First-principles data

With ωB97X-D3(BJ), we obtain for the gas-phase protonolysis TS for SnClF + HF → SnF2 + HCl (singlet PES) a magnitude of the imaginary frequency of 325 cm-1 and a total Hirshfeld charge on the first reactant's atoms of 0.13 e.